outward diffusion of N at the Rh(100) surface (1.7 N atoms/nm², from its most stable site up to 2.15 Å deep to that on the surface) was studied in rev-vdW-DF2, where its overall ΔE‡ (no ZPE correction) equals 0.10 eV, its zero-point energy (ZPE) contribution to the activation barrier equals -0.02 eV and its prefactor of the rate constant at 300 °C equals 7.7e+12 s⁻¹.